Computed values

potassium lithium sulfide (KLiS), film, in (100) orientation,, about 13 Å thick, with Rb for the outermost K by hybrid DFT (HSE06) -> E_vac − E_VBM 4.38 eV
Fe-Co-Pd-Pt compound Fe5CoPd2Pt2 (#25) by DFT (r2SCAN) -> mean Pd–neighbor distance (12 nearest neighbors) 2.687 Å
Ca-Zn-Ga-Sn compound Ca2Zn3Ga4Sn (#115), neutral Sn on the Ca site, 30-atom cell by DFT (PBEsol) -> density of states within about 0.4 eV of the Fermi energy 0.265 states/eV per atom
chromium gold selenide (CrAuSe4) (#10), Ta-for-Cr substitution, 1 in 4 by r2SCAN+rVV10 (remark: doubtful: the moment doesn't fit the electron count, so bands are partly filled on this k-mesh) -> calculated HOMO-LUMO gap 0.000 eV